bare 2×1-reconstructed diamond(100) with symmetric dimers, etch step F2(g) → 2 F (each on 1 C) (F2 breaking its F-F bond), lateral cell size: 1.01 nm² by r2SCAN+rVV10 (remark: r2SCAN+rVV10's magnetism here may be an artefact) → change in the cell's outward dipole (with the products adsorbed, from the surface before the step) -0.18 e Å
Si₀.₅Ge₀.₅(100) with each Si–Ge dimer capped by OH at Si and H at Ge, alternating sides along the row, etch step (*GeH)(*Si)2Si(OH) + HBr(g) → (*GeH)(*Si)2SiBr + H2O(g) (HBr replacing OH), scission of the 1.66 Å bond at the Si center initially coordinated by one O (1.66 Å), two Si (2.35, 2.36 Å) and one Ge (2.47 Å), 1.22 nm² cell by r2SCAN+rVV10 (remark: one random arrangement of the alloy) → change in the cell's outward dipole (at the transition state, from the surface before the step) -0.12 e Å, Hirshfeld charge of the reacting Si atom (at the transition state) 0.14 e, Hirshfeld charge of the reacting O atom (at the transition state) -0.15 e, Hirshfeld charge of the reacting Br atom (at the transition state) -0.21 e, Hirshfeld charge of the reacting H atom (at the transition state) 0.14 e, change in the cell's outward dipole (after the step, with any gaseous product gone, from the surface before the step) -0.14 e Å
a-SiO₂ surface with OH coverage of 4.1 nm⁻², etch step (*O)2SiF2 + ClF3(g) → (*O)SiF3 + *OClF2 (ClF3 breaking the Si-O back bond; once the site has reacted with 1 HF), Si site with initial bond lengths Si-F 1.57, 1.58 Å and Si-O 1.60, 1.61 Å, breaking the 1.61 Å bond, 1.45 nm² cell by r2SCAN+rVV10 (remark: one patch of a glass that a learned potential made; one site of one small amorphous model; the surface is metastable, as it has a lower form) → change in the cell's outward dipole (with the products adsorbed, from the surface before the step) -0.14 e Å
β-Si3N4(0001) with 6.0 NH2 and 6.0 NH per nm², etch step (*N)2(*NH)SiBr + HCl(g) → (*N)2(*NH)SiCl + HBr(g) (HCl replacing Br), 1.50 nm² cell by r2SCAN+rVV10 → change in the cell's outward dipole (after the step, with any gaseous product gone, from the surface before the step) 0.05 e Å
clean AlN(10-10), reaction AlCl3(g) → AlCl2* + Cl* (dissociative adsorption; AlCl2 goes to the N atom and Cl to the Al atom) at two top atoms that face each other across a trough (bare Al and bare N), 1.23 nm² cell by r2SCAN+rVV10 → change in the cell's outward dipole (at the transition state, from the surface before the step) -0.17 e Å, change in the cell's outward dipole (with the products adsorbed, from the surface before the step) -0.16 e Å
clean m-HfO₂(1̄11), reaction SiH3(NSi2H6) → SiH3* + NSi2H6* (dissociative adsorption), computational cell spanning 1.31 nm^2 by r2SCAN+rVV10 → change in the cell's outward dipole (with the products adsorbed, from the surface before the step) -0.15 e Å
(110) face of GaSb with no preadsorbed species, etch step NF3(g) → F (on 1 Ga) + NF2 (on 1 Sb) (NF3 breaking its N-F bond), lateral cell size: 1.58 nm² by r2SCAN+rVV10 → change in the cell's outward dipole (at the transition state, from the surface before the step) 0.09 e Å, change in the cell's outward dipole (with the products adsorbed, from the surface before the step) -0.36 e Å
GaN(101̄0) facet whose top Ga atoms each carry one NH₂ and whose top N atoms each carry one H, etch step *Ga + *NH2 + HF(g) → *Ga-F + NH3(g) (HF turning NH2 into NH3; once the site has reacted with 1 HF), lateral cell size: 0.99 nm² by r2SCAN+rVV10 (remark: the saddle covers only a later part of the step; the saddle may be that of another motion) → change in the cell's outward dipole (at the transition state, from the surface before the step) -0.47 e Å